orthorhombic InGaN2 (Pmc21) was studied in PET-OMat-S+D3(BJ) (machine-learned potential), where its volume per atom equals 13.5 Å3/atom.

tetragonal GeBiSbSe4 (I-4m2) was studied in PET-MAD-S 1.6 (machine-learned potential), where its volume per atom equals 27.2 Å3/atom.